DFT results

Calculations on Cs2InTe2Se2 [P-4m2] with r2SCAN+rVV10, from the optical spectrum yield a free-carrier plasma frequency ωp of 4.55 eV.